Computed values

Within DFT (LDA), perovskite BaTiO3 with 1 Y for Ti and 1 interstitial H in 8 formula units (lowest arrangement found, stress-free, space group P1, pseudocubic axes a ≤ b ≤ c, single domain at 0 K and fixed strain) (remark: the same calculation in r2SCAN+rVV10 missed its lab check; the cell is polar, so this may be a frozen ferroelectric's response) is found to have a lowest principal value of the static dielectric constant κ of 25.8, a median eigenvalue of the static permittivity tensor εs of 41.2 and a largest principal zero-frequency dielectric constant of 78.6.

Within DFT (LDA), rutile TiO2 with 1 Er for Ti and 1 F for O in 8 formula units (lowest arrangement found, stress-free, space group Cm, the ideal rutile cell's axes a ≤ b, single domain at 0 K and fixed strain) (remark: the same calculation in r2SCAN+rVV10 missed its lab check; functionals disagree on how polar it is; the cell is polar, so this may be a frozen ferroelectric's response; undoped rutile TiO2 comes out much too soft) is found to have a lowest principal value of the static dielectric constant κ of 54.2, a median eigenvalue of the static permittivity tensor εs of 66.3 and a largest principal zero-frequency dielectric constant of 95.0.

Within r2SCAN+rVV10 with PBEsol's Born charges and ε∞, (Lu + Ta)-doped rutile TiO2 (16-f.u. cell, Ti sites substituted with 1 Lu and 1 Ta) (lowest-energy configuration found, relaxed at zero stress, space group Cm, ideal rutile axes a ≤ b, single domain, clamped, 0 K) (remark: this method missed its lab check; the rutile cell can't hold a distortion that may lower it; a very soft mode makes the permittivity uncertain along one axis; functionals disagree on how polar it is; the cell is polar, so this may be a frozen ferroelectric's response; undoped rutile TiO2 comes out much too soft) is found to have a lowest principal value of the static dielectric constant κ of 229, a median eigenvalue of the static permittivity tensor εs of 484 and a largest principal zero-frequency dielectric constant of 510.

Within DFT-PBEsol, Ruddlesden-Popper-type Sr5Ti4O13 in which Sr is partly replaced by La and Na (1 and 1, respectively, per 2 formula units) (lowest-energy arrangement found, stress-free, space group P1, axes of the ideal Ruddlesden-Popper cell with a ≤ b, single domain at 0 K, clamped strain) (remark: the same calculation in r2SCAN+rVV10 missed its lab check; a very soft mode makes the permittivity uncertain along one axis; functionals disagree on whether it's polar; the cell is polar, so this may be a frozen ferroelectric's response; its symmetry isn't settled) is found to have a lowest principal value of the static dielectric constant κ of 29.9, a median eigenvalue of the static permittivity tensor εs of 241 and a largest principal zero-frequency dielectric constant of 540.

Within r2SCAN+rVV10 with PBEsol's Born charges and ε∞, rutile TiO2 with 4 interstitial H and 1 Ti vacancy in 16 formula units (lowest-energy configuration found, relaxed to zero stress, space group P1, ideal rutile axes with a ≤ b, single domain at 0 K and constant strain) (remark: this method missed its lab check; the rutile cell can't hold a distortion that may lower it; functionals disagree over twofold along one direction; the cell is polar, so this may be a frozen ferroelectric's response; undoped rutile TiO2 comes out much too soft) is found to have a lowest principal value of the static dielectric constant κ of 139, a median eigenvalue of the static permittivity tensor εs of 211 and a largest principal zero-frequency dielectric constant of 277.

Within r2SCAN+rVV10 with PBEsol's Born charges and ε∞, BaTiO3 in the perovskite structure with 4 La and 4 Ga substituting for Ba and Ti, respectively, per 8 f.u. (one SQS, relaxed to zero stress, SG Cc, axes pseudocubic with a ≤ b ≤ c, single-domain state at 0 K, constant-strain) (remark: this method missed its lab check) is found to have a lowest principal value of the static dielectric constant κ of 63.7, a median eigenvalue of the static permittivity tensor εs of 75.9 and a largest principal zero-frequency dielectric constant of 87.0.

Within DFT-PBEsol, Sr-site-substituted SrTiO3 in the perovskite structure (4 Ba per 8 f.u.) (one quasi-random cell, (110) film at -2% biaxial strain, space group Ama2, pseudocubic axes a ≤ b, single domain at 0 K and fixed strain) (remark: the same calculation in r2SCAN+rVV10 missed its lab check; for one orientation of the dopants; the cell is polar, so this may be a frozen ferroelectric's response; omits the quantum motion that keeps real SrTiO3 non-polar) is found to have a lowest principal value of the static dielectric constant κ of 70.2, a median eigenvalue of the static permittivity tensor εs of 81.6 and a largest principal zero-frequency dielectric constant of 136.

Within DFT-PBEsol, SrZrO3 in the perovskite structure with 1 Y and 1 F substituting for Zr and O, respectively, per 8 f.u. (most favorable arrangement found, cell and ions relaxed, space group P1, pseudo-cubic axes with a ≤ b ≤ c, monodomain fixed-strain response at 0 K) (remark: the same calculation in r2SCAN+rVV10 missed its lab check; the cell is polar, so this may be a frozen ferroelectric's response) is found to have a lowest principal value of the static dielectric constant κ of 31.1, a median eigenvalue of the static permittivity tensor εs of 32.4 and a largest principal zero-frequency dielectric constant of 40.4.

Within r2SCAN+rVV10 with PBEsol's Born charges and ε∞, BaTiO3 in the perovskite structure with 2 Nd and 2 Al substituting for Ba and Ti, respectively, per 8 f.u. (a single quasirandom cell relaxed at zero stress, Cm, a ≤ b ≤ c in the pseudocubic frame, one domain at 0 K, clamped strain) (remark: this method missed its lab check; the cell is polar, so this may be a frozen ferroelectric's response) is found to have a lowest principal value of the static dielectric constant κ of 53.2, a median eigenvalue of the static permittivity tensor εs of 76.9 and a largest principal zero-frequency dielectric constant of 240.

Within DFT (LDA), perovskite SrZrO3 with 1 Mg for Zr and 2 La for Sr in 8 formula units (lowest arrangement found, stress-free, space group P1, pseudocubic axes a ≤ b ≤ c, single domain at 0 K and fixed strain) (remark: the same calculation in r2SCAN+rVV10 missed its lab check; the cell is polar, so this may be a frozen ferroelectric's response) is found to have a lowest principal value of the static dielectric constant κ of 28.7, a median eigenvalue of the static permittivity tensor εs of 29.2 and a largest principal zero-frequency dielectric constant of 33.6.

Within DFT (LDA), perovskite SrZrO3 with 1 Al for Zr and 1 F for O in 8 formula units (lowest arrangement found, stress-free, space group P1, pseudocubic axes a ≤ b ≤ c, single domain at 0 K and fixed strain) (remark: the same calculation in r2SCAN+rVV10 missed its lab check; the cell is polar, so this may be a frozen ferroelectric's response) is found to have a lowest principal value of the static dielectric constant κ of 25.9, a median eigenvalue of the static permittivity tensor εs of 28.6 and a largest principal zero-frequency dielectric constant of 41.1.

perovskite-type NaTaO3 ((110) film at +2% biaxial strain, space group Pna21, pseudocubic axes a ≤ b, single domain at 0 K and fixed strain) was studied in DFT (LDA) (remark: the same calculation in r2SCAN+rVV10 missed its lab check; functionals disagree on how polar it is; the cell is polar, so this may be a frozen ferroelectric's response; the soft mode is very sensitive to the pseudopotentials), where its lowest principal value of the static dielectric constant κ equals 98.1, its median eigenvalue of the static permittivity tensor εs equals 136 and its largest principal zero-frequency dielectric constant equals 940.

Ruddlesden-Popper Sr5Ti4O13 with 2 Al on Ti sites and 1 O vacancy per 2 formula units (lowest-energy arrangement found, stress-free, space group C2, axes of the ideal Ruddlesden-Popper cell with a ≤ b, single domain at 0 K, clamped strain) was studied in DFT-PBEsol (remark: the same calculation in r2SCAN+rVV10 missed its lab check; the cell is polar, so this may be a frozen ferroelectric's response), where its lowest principal value of the static dielectric constant κ equals 32.4, its median eigenvalue of the static permittivity tensor εs equals 127 and its largest principal zero-frequency dielectric constant equals 136.

Within r2SCAN+rVV10 with PBEsol's Born charges and ε∞, a perovskite SrTiO3/SrZrO3 (110) superlattice (alternating 1 and 3 cation layers, zero stress, P21, pseudocubic a ≤ b, monodomain at 0 K, clamped) (remark: not checked against measurements; the cell is polar, so this may be a frozen ferroelectric's response; omits the quantum motion that keeps real SrTiO3 non-polar) is found to have a lowest principal value of the static dielectric constant κ of 30.7, a median eigenvalue of the static permittivity tensor εs of 39.1 and a largest principal zero-frequency dielectric constant of 44.5.

Within DFT (LDA), SrTiO3 in the perovskite structure with 2 Bi and 2 Sc substituting for Sr and Ti, respectively, per 8 f.u. (one SQS, relaxed to zero stress, SG Cc, axes pseudocubic with a ≤ b ≤ c, single-domain state at 0 K, constant-strain) (remark: the same calculation in r2SCAN+rVV10 missed its lab check; the cell is polar, so this may be a frozen ferroelectric's response; omits the quantum motion that keeps real SrTiO3 non-polar) is found to have a lowest principal value of the static dielectric constant κ of 35.2, a median eigenvalue of the static permittivity tensor εs of 51.7 and a largest principal zero-frequency dielectric constant of 98.0.

Within r2SCAN+rVV10 with PBEsol's Born charges and ε∞, rutile TiO2 with 3 B substituting for Ti and 1 B interstitial per 16 formula units (lowest-energy configuration found, relaxed to zero stress, space group P1, ideal rutile axes with a ≤ b, single domain at 0 K and constant strain) (remark: this method missed its lab check; the rutile cell can't hold a distortion that may lower it; the cell is polar, so this may be a frozen ferroelectric's response; undoped rutile TiO2 comes out much too soft) is found to have a lowest principal value of the static dielectric constant κ of 44.6, a median eigenvalue of the static permittivity tensor εs of 50.9 and a largest principal zero-frequency dielectric constant of 95.7.

Within DFT-PBEsol, an anatase cell of 16 TiO2 units with 2 In and 1 W occupying Ti positions (lowest-energy config. found, stress = 0, SG C2, ideal anatase axes, a ≤ b, single domain, const. strain, T = 0 K) (remark: the same calculation in r2SCAN+rVV10 missed its lab check; the cell is polar, so this may be a frozen ferroelectric's response) is found to have a lowest principal value of the static dielectric constant κ of 24.1, a median eigenvalue of the static permittivity tensor εs of 54.4 and a largest principal zero-frequency dielectric constant of 58.0.

Within r2SCAN+rVV10 with PBEsol's Born charges and ε∞, RP-structured Sr4Hf3O10 (film with -2% biaxial strain in the (001) plane, P21/c symmetry, ideal Ruddlesden-Popper frame with a ≤ b, single-domain state at constant strain and 0 K) (remark: not checked against measurements; the Ruddlesden-Popper cell can't hold tilts that may lower it) is found to have a lowest principal value of the static dielectric constant κ of 18.2, a median eigenvalue of the static permittivity tensor εs of 26.8 and a largest principal zero-frequency dielectric constant of 31.6.

Within DFT (LDA), perovskite GdScO3 ((110) film at 0% biaxial strain, space group P-1, pseudocubic axes a ≤ b, single domain at 0 K and fixed strain) (remark: not checked against measurements) is found to have a lowest principal value of the static dielectric constant κ of 20.9, a median eigenvalue of the static permittivity tensor εs of 25.2 and a largest principal zero-frequency dielectric constant of 27.5.

Within DFT-PBEsol, rutile TiO2 with 1 Zn for Ti and 2 F for O in 16 formula units (lowest arrangement found, stress-free, space group Cm, the ideal rutile cell's axes a ≤ b, single domain at 0 K and fixed strain) (remark: the same calculation in r2SCAN+rVV10 missed its lab check; functionals disagree on whether it's polar; the cell is polar, so this may be a frozen ferroelectric's response; undoped rutile TiO2 comes out much too soft) is found to have a lowest principal value of the static dielectric constant κ of 270, a median eigenvalue of the static permittivity tensor εs of 282 and a largest principal zero-frequency dielectric constant of 491.

TiO2 (rutile) (P1 structure, (101) film constrained to the SnO2 lattice, directions refer to the ideal rutile cell, single-domain response at fixed strain and 0 K) was studied in r2SCAN+rVV10 with PBEsol's Born charges and ε∞ (remark: this method missed its lab check; functionals disagree on how polar it is; the cell is polar, so this may be a frozen ferroelectric's response; undoped rutile TiO2 comes out much too soft), where its lowest principal value of the static dielectric constant κ equals 78.4, its median eigenvalue of the static permittivity tensor εs equals 102 and its largest principal zero-frequency dielectric constant equals 237.